First-principles data

Sn5SSe3Te (I4mm) (uniaxial [001] strain of -2%) was studied in HSE (remark: doubtful: the gap is so narrow that the bands may be crossed or inverted), where its calculated electronic band gap equals 0.10 eV.
B2 CoFe (Pm-3m) was studied in HSEsol, where its calculated electronic band gap equals 0.00 eV. Measurements on CoFe (phase not stated) find a band gap of 0 eV (metallic, no gap).
Within r2SCAN+rVV10, AlIr4Ti5 (P4/mmm) is found to have a calculated electronic band gap of 0.00 eV.
Ag3Mn2Hf (P4/mmm) was studied in GGA-PBEsol, where its calculated electronic band gap equals 0.00 eV.
Within PBEsol+DMFT, NiFe2Se4 (C2/m) is found to have a calculated electronic band gap of 0.00 eV.
Cu4Mg2SiGeS6Se2 (Cm) (under an applied pressure of 20 GPa) was studied in LAK, where its calculated electronic band gap equals 1.39 eV.
Al7Sb5As2 (R3m) (biaxially strained by +2% in the (0001) plane) was studied in HSE, where its calculated electronic band gap equals 1.02 eV.
Within PBE0, In3CuAs2Se2 (P-4m2) is found to have a calculated electronic band gap of 1.10 eV.
A freestanding sheet of CrOCl (in-plane uniaxial ε = +1%, ⊥ shortest lattice translation, other dimensions kept constant) was studied in r²SCAN (remark: doubtful), where its calculated electronic band gap equals 1.55 eV.
MoTa2S4Se2 (P-6m2) (biaxially strained by -1.5% in the (0001) plane) was studied in HSE, where its calculated electronic band gap equals 0.00 eV.
Ge7C (Pmm2) was studied in GFN1-xTB (tight binding), where its calculated electronic band gap equals 0.00 eV.
Within PBEsol+DMFT, VAg3Sc3S8 (R-3m) is found to have a calculated electronic band gap of 0.00 eV.